- polar o-ZrO$_{2}$ with 6.25% of the cations replaced by Ge, clamped to the polar phase's (111) plane at +2% biaxial strain, in its own lowest orientation, one quasi-random Zr30Ge2O64 cell: r2SCAN+rVV10 (remark: the best-oriented polar phase is strongly distorted) effective coordination number of Ge 5.5, average bond length l$_{av}$ of Ge 1.915 angstrom, effective coordination number of Zr 6.3, average bond length l$_{av}$ of Zr 2.136 angstrom, effective coordination number of O 3.1, average bond length l$_{av}$ of O 2.116 angstrom
- polar o-Hf$_{0.5}$Zr$_{0.5}$O$_{2}$ with 6.25% of the cations replaced by Ge, (001) film at +1% biaxial strain, one quasi-random Hf15Zr15Ge2O64 cell: r2SCAN+rVV10 effective coordination number of Ge 5.5, average bond length l$_{av}$ of Ge 1.917 angstrom, effective coordination number of Hf 6.3, average bond length l$_{av}$ of Hf 2.121 angstrom, effective coordination number of Zr 6.5, average bond length l$_{av}$ of Zr 2.142 angstrom